With transition-state theory on optB88-vdW//r2SCAN+rVV10, we obtain for the reaction SiH4 → SiH3* + H* on bare Si(100), with buckled dimers (p(2×2)) (1.18 nm² cell, gas at 10 Pa) (remark: r2SCAN+rVV10 missed its lab check on sticking probabilities; a lower path may exist) an Arrhenius Ea of the reaction from the adsorbed state at 250 °C of 0.34 eV, a log10[k(250 °C)/s⁻¹] for the adsorbed precursor state reacting of 8.9, a log10 of the backward rate constant (s⁻¹) at 250 °C of -6.6 and a decadic logarithm of the reaction probability per incident molecule at 250 °C of -2.7.
Calculations on gaseous BH2(OH)⁺ (doublet, cation of: hydroxyborane) with ωB97X-D3(BJ) yield a shortest central atom–ligand distance d(B–H) of 1.260 angstrom, a longest center-to-ligand B–H distance of 1.280 angstrom, a distance between B and O of 1.255 angstrom, a θ(H–B–H) of 91 deg, a min ∠H-B-O of 134 deg and a θ_max(H–B–O) of 135 deg.